Task: estimate the r2SCAN+rVV10 result for trigonal Ti2GeSSe5 in P3m1, no. 156.
Answer: volume per atom 21.8 A^3/atom

Q: What does r2SCAN give for monoclinic rubidium potassium lead sulfide (RbKPb2S3) in Cm, no. 8?
A: The volume per atom is 33.4 A^3/atom.

Q: What does PET-MAD-S 1.6 (machine-learned potential) give for RuCu8 in I4/mmm?
A: The volume per atom is 11.8 A^3/atom.

Task: estimate the HSE06 result for monoclinic CuHg2GaTe3S in Cm, no. 8.
Answer: volume per atom 28.9 A^3/atom

Task: estimate the EAM (force field) result for TaAu2Cu in P4mm.
Answer: volume per atom 15.8 A^3/atom

Q: What does rev-vdW-DF2 give for L12 Ni3Ge?
A: The volume per atom is 11.4 A^3/atom.

Task: estimate the PET-MAD-S 1.6 (machine-learned potential) result for trigonal titanium niobium aluminum carbide (Ti3Nb3Al2C4) in P-3m1, no. 164.
Answer: volume per atom 13.2 A^3/atom

Task: estimate the SG4 result for tetragonal ScZrSi2Bi2 in P4mm, no. 99.
Answer: volume per atom 21.1 A^3/atom

Q: What does rVV10 give for Y2GeBr2 in R-3m?
A: The volume per atom is 29.0 A^3/atom.

Q: What does PET-OMat-S (machine-learned potential) give for Zr4Mo4Al3Ga in Amm2?
A: The volume per atom is 18.3 A^3/atom.

Task: estimate the r2SCAN result for monoclinic Ga2SeTe2 in Cm, no. 8.
Answer: volume per atom 30.3 A^3/atom

Task: estimate the r2SCAN result for trigonal yttrium scandium sulfide (YSc2S3) in P-3m1, no. 164.
Answer: volume per atom 18.8 A^3/atom